HSE06 gives monoclinic Y<sub>2</sub>MoWO<sub>8</sub> (C2, #5) (remark: doubtful: the cell and its end members may not have kept one structure) an energy of mixing from YWO4 and YMoO4 in the C2/c structure of -49.72 meV/atom.